Computed values

Sn6SiO8 in F-43m, at 7.5 GPa / GGA-PBEsol / lowest optical-branch frequency at the BZ center (negative for an imaginary mode): -84.07 cm⁻¹
Tl2RbGd3S6 in C2/m / GGA-PBEsol / net magnetic moment μ: 1.75 μ_B/atom